Computed values

Q: What does r²SCAN give for Ba3SiSe2S2O (space group Cm)?
A: The highest phonon frequency at q = 0 for the cell used in the calculation is 880.3 cm^-1 and the E<sub>mix</sub> (ref. Ba<sub>3</sub>SiS<sub>4</sub>O and Ba<sub>3</sub>SiSe<sub>4</sub>O, both R3m) is -4.652 meV/atom.

Q: What does GGA-PBEsol give for zincblende indium monoantimonide (space group F-43m) (+2% uniaxial strain along [110])?
A: The E<sub>strain</sub> is 2.263 meV/atom and the axial stress under uniaxial loading (tensile positive) is 1.067 GPa.

Task: estimate the HSE result for dihafnium sulfide (space group P6<sub>3</sub>/mmc) (+1.2% biaxial strain in the (10-10) plane).
Answer: volume 20 Å³ per atom

Q: What does PET-OMat-S (machine-learned potential) give for SnGe4SSe4 (space group R3m)?
A: The formation enthalpy is -0.3 eV atom⁻¹.

Task: estimate the GGA-PBEsol result for Ta2W3IrAl2 (space group P4mm).
Answer: bulk modulus B<sub>0</sub> 238 GPa

Q: What does SevenNet-l3i5 (machine-learned potential) give for CdPbF<sub>6</sub> (cadmium lead fluoride) (space group R-3) (on the lattice of CdRhF6) (remark: without LO-TO splitting)?
A: The highest-frequency Γ mode without LO–TO splitting is 519 cm^-1.

Task: estimate the HSE06+D3(BJ) result for In4TeSe2S (space group Cm).
Answer: effective mass of electrons 0.13 mₑ

Q: What does PBEsol+DMFT give for ZnTaVO<sub>6</sub> (zinc tantalum vanadium oxide) (space group P1)?
A: The largest screened d-shell local moment in the paramagnetic phase is 0.061 Bohr magnetons and the largest instantaneous d-shell magnetic moment is 1.477 Bohr magnetons.

Q: What does r²SCAN give for WIrGe (tungsten iridium germanide) (space group F-43m)?
A: The room-temperature resistivity is 39 uOhm cm.

Q: What does GGA-PBEsol give for LaOsSi<sub>3</sub> (lanthanum osmium silicide) (space group I4mm) (-1% biaxial strain in the (001) plane)?
A: The volume is 18 Å³ per atom.

Q: What does TASK give for Cs2SrSn2Se2S2 (space group C2/m)?
A: The calculated band-gap energy is 2.0 eV.

Task: estimate the DFT-LDA result for Hf4N (space group Cmmm) (on the lattice of Ti4N).
Answer: density of states within about 0.2 eV of the Fermi energy 0.584 states/eV per atom